formula  space group  system  functional  substitution energy [eV]
CV2  P-3m1  Ag_V, 1 in 18  HSE  3.95